Computed values

| formula | case | theory | remark | result |
|---|---|---|---|---|
| the reaction MoO2F2* → MoO2F* + F* on Mo(110) precovered with 10.7 O per nm² | 1.12 nm² cell | r2SCAN+rVV10//rev-vdW-DF2 | the same calculation in rev-vdW-DF2 missed its lab check on clean surfaces' barriers; the layer rearranges into a higher form than its reference, and a lower one may exist; the layer has a lower arrangement that the search missed | activation barrier from the adsorbed reactant 0.13 eV |
| reaction Rh(CH2CHCHCH2)(Cp)* → Rh(Cp)* + CH2CHCHCH2* on Rh(111) precovered with 5.7 NH per nm² | 1.57 nm² cell | RPBE//rev-vdW-DF2 | an adsorbate's ring lies on the surface, and has nearly left its metal; an adsorbed state may be short-lived; the barrier may be too high, as the path starts above the reactants' lowest state; the saddle has no imaginary mode on a rigid slab; DFT didn't follow the whole path; the reactant is unbound in this method, so this means little | activation barrier from the adsorbed reactant 0.90 eV |
| reaction Al(CH3CH(CH2)CH3)2(Cp)* → Al(CH3CH(CH2)CH3)(Cp)* + CH3CH(CH2)CH3* on Al-terminated D023-ZrAl3(110) | - | optB88-vdW//rev-vdW-DF2 | the same calculation in rev-vdW-DF2 missed its lab check | activation barrier from the adsorbed reactant 0.15 eV; energy of the transition state relative to the gas-phase reactant -1.27 eV |
| reaction Co(Me-amd)2* → Co(CH3NC(CH2)NCH3)(Me-amd)* + H* on Si-terminated CoSi2(111) precovered with 2.0 Me-amd per nm² | 1.49 nm² cell, Me-amd: N,N'-dimethylacetamidinate | r2SCAN+rVV10//rev-vdW-DF2 | the same calculation in rev-vdW-DF2 missed its lab check on clean surfaces' barriers; the layer rearranges into a higher form than its reference, and a lower one may exist; may be bound too weakly, as this method favours another spin | activation barrier from the adsorbed reactant 0.50 eV; energy of the transition state relative to the gas-phase reactant -1.64 eV; energy of the transition state less that on the clean surface, both relative to the gas 2.01 eV |